(110)-oriented intermetallic NbRuNiAl surface [F-43m], 8.6-Å-thick slab | PET-OMat-S (machine-learned potential) | surface energy: 1.8 J/m2
stannite Cu2HgSnSe4 [I-42m], substitutional Ag on the Cu site, 1 in every 8 substituted | PET-OMAD-S (machine-learned potential) | substitution energy: 0.3 eV
Ni3Ag7Cu2Sn4 [Pm], Co substituting for Cu (next to 4 Ag, 4 Ni and 4 Sn), 1 in 4 | GGA-PBEsol | lattice constant a: 5.589 Å | lattice constant b: 4.442 Å | lattice constant c: 10.36 Å | mean distance from the doped site to its 12 nearest neighbours: 2.776 Å | change in volume per atom: -0.080 %
intermetallic Sc2ZrAl5 [I4/mmm], neutral Zr vacancy defect, pure-element reservoirs, 32-atom supercell | HSE06 hybrid DFT (remark: doubtful: it includes the strain energy of another functional's geometry) | defect formation energy: 3.0 eV